[r²SCAN] CeMgTl (P-62m): computed band-gap energy = 0.0 eV
[r²SCAN] GaTaNi₂ (P6₃/mmc): total spin moment (SOC included) = 0.19 μB per formula unit
[r²SCAN+U shifted to the HSE06 gap] CrCaSi₂O₆ (C2/c): photon energy hν at the 1 per micron onset of direct absorption = 3.12 eV, computed offset of the absorption onset above the band gap = 0.03 eV, photon energy hν at the 10 per micron onset of direct absorption = 7.13 eV, direct absorption coefficient at 589 nm = 0.00 per μm, photovoltaic efficiency limit of a 0.5 μm film from direct optical transitions = 2.0 %
[r²SCAN+rVV10] PrCeH₂Cl₄ (P6̄m2): average Bader volume of Ce = 18.7 Å^3, average Bader volume of Pr = 18.3 Å^3, average Bader volume of H = 7.9 Å^3, average Bader volume of Cl = 30.4 Å^3